Calculated properties

Formula, Symmetry, Theory, Result
TiOsSi, P-62m, r2SCAN, volume 14.3 Å^3/atom
Fe5Co3, Cmmm, r2SCAN, enthalpy of formation -0.18 eV/atom